First-principles data

We ran PBEsol+DMFT on HfCo$_{2}$Ge$_{2}$ [I4/mmm] and found that its highest long-lived on-site d-electron moment in the paramagnetic (PM) phase is 0.192 μ_B, its max. d-shell μ$_{inst}$ is 1.383 μ_B and its quasiparticle mass enhancement factor m*/m$_{b}$ is 1.322.

When Ag$_{5}$Co$_{6}$Ta [Cmmm] is calculated with PBEsol+DMFT, the highest long-lived on-site d-electron moment in the paramagnetic (PM) phase is 1.172 μ_B, the max. d-shell μ$_{inst}$ is 1.706 μ_B and the quasiparticle mass enhancement factor m*/m$_{b}$ is 3.786.